Q: What does rev-vdW-DF2//r²SCAN+rVV10 give for the reaction O-AlCl2* + H2 → O-AlHCl* + HCl (co-reactant's ligand exchange; following O-H* + AlCl3 → O-AlCl2* + HCl; the grafted Al is bonded to one O and one OH of the surface) on α-cristobalite SiO2(101) slab with 4.9 single Si–OH groups per square nanometer of surface (computational cell spanning 1.63 nm^2) (remark: not checked against measurements)?
A: The energy change on reactant adsorption (adsorbed minus separated) is -0.08 eV, the energy of the separated products relative to the separated reactants is 1.56 eV, the energy of the adsorbed products relative to the separated reactants, prior to desorption is 1.18 eV and the desorption energy of the gaseous byproduct is 0.37 eV.

Task: estimate the HSE06-D3(BJ)//r²SCAN+rVV10 result for the etch step (*Si)(*SiH)2SiH + I(g) → (*Si)(*SiH)2Si• + HI(g) (I• taking H) on Si(110):H (1 H per top Si) (lateral cell size: 1.25 nm²) (remark: not checked against measurements; without the halogen atom's spin-orbit coupling).
Answer: energy change on adsorption of the intact reactant (negative if bound) -0.55 eV and energy of the separated products relative to the separated reactants 0.03 eV

Q: What does HSE06-D3(BJ)//r²SCAN+rVV10 with a ωB97M-V cluster correction give for the etch step (*Ge)2(*GeH)Ge• + CH3Cl(g) → (*Ge)2(*GeH)GeCl + CH3(g) (the dangling bond taking Cl from CH3Cl) on dimerized Ge(100)-(2×1) with one terminal Ge-H bond per dimer atom (lateral cell size: 1.28 nm²) (remark: not checked against measurements)?
A: The energy change on adsorption of the intact reactant (negative if bound) is -0.28 eV, the energy of the separated products relative to the separated reactants is -0.01 eV, the ΔE (separated reactants → adsorbed products) is -0.06 eV and the desorption energy E_des of the volatile product is 0.05 eV.

Task: estimate the rev-vdW-DF2//r²SCAN+rVV10 result for the reaction O-AlBr2* + H2O → O-AlBr(OH)* + HBr (co-reactant's ligand exchange; following O-H* + AlBr3 → O-AlBr2* + HBr; the grafted Al is bonded to one O and two OH of the surface) on hydroxylated alpha-Al2O3 (0001) surface with 15.3 bridging OH groups per square nanometre (1.37 nm² simulation cell) (remark: not checked against measurements).
Answer: energy of adsorption before reaction, with negative values for bound states -0.69 eV

Task: estimate the r²SCAN+rVV10 result for the etch step (*N)3SiF + HF(g) → (*N)2SiF2 + *NH (HF breaking the Si-N back bond) on β-Si3N4(10-10) with 4.5 NH2 and 4.5 NH per nm² (1.32 nm² cell) (remark: not checked against measurements).
Answer: energy change on adsorption of the intact reactant (negative if bound) -0.95 eV, product energy relative to the separated reactants -0.49 eV and energy of reaction from isolated reactants to product at the most favorable site sampled -0.69 eV

Task: estimate the HSE06-D3(BJ)//r²SCAN+rVV10 with a ωB97M-V cluster correction result for the etch step (*C)3Si• + CH3Cl(g) → (*C)3SiCl + CH3(g) (the dangling bond taking Cl from CH3Cl) on 4H-SiC(0001) slab whose top-layer Si atoms are each capped with a single H (lateral cell size: 0.98 nm²) (remark: not checked against measurements; on the hexagonally stacked one of this polytype's two terraces).
Answer: energy change on adsorption of the intact reactant (negative if bound) -0.21 eV, energy of the separated products relative to the separated reactants -1.33 eV, ΔE (separated reactants → adsorbed products) -1.43 eV and desorption energy E_des of the volatile product 0.11 eV